compound  space group  case  functional  result
Ir9Rh3Fe4  P4/mmm  -  r²SCAN  mean atomic volume 14 Å³/atom
AgGeF3  Cmc21  -  r²SCAN  net magnetic moment μ 0.0 μB/atom
Ga3BaSbO5  P41  -  r²SCAN  density ρ 3.89 g/cm³; decomposition energy ΔEd (compound minus competing phases) 283 meV/atom; E_coh 4.54 eV per atom
Ba2AgC  Cmce  -  r²SCAN  net magnetic moment μ 0.0 μB/atom
AuCu2Ge  Pmn21  -  r²SCAN  net magnetic moment μ 0.0 μB/atom
SnCa2PF3  P1  -  r²SCAN  net magnetic moment μ 0.0 μB/atom
ZnMgKSbTe  Pnma  -  HSE06+D3  computed bandgap 1.2 eV
NaC4O3N2H4Br  C2/c  -  r²SCAN  K0 19 GPa
CdCs4SbAs  R3m  (11-20) facet  r²SCAN  surface energy per unit area 0.2 J/m2
Ga7Fe21O40  P-1  -  r2SCAN+U  mean atomic volume 11 Å³/atom
NbMg2N3  R3c  -  r²SCAN  density ρ 4.73 g/cm³; decomposition energy ΔEd (compound minus competing phases) 256 meV/atom; E_coh 5.02 eV per atom
TiCu2Te2  P-3m1  -  HSE06+D3  maximum local moment m_max 1.60 Bohr magnetons; saturation magnetization 0.00 T; magnetic energy difference ΔE = E_other − EFM (lowest-energy other order) -8 meV per magnetic atom
Cu7Ge8Sb5S24  P1  -  optB86b-vdW  computed bandgap 0.9 eV
FeScTiO5  P21/c  -  r2SCAN+U  formation enthalpy -3.0 eV per atom
InCr4GeC2  P63/mmc  (10-11) facet  r²SCAN  surface energy per unit area 1.6 J/m2
Ba3B19O7  P21  -  r²SCAN  mean atomic volume 10 Å³/atom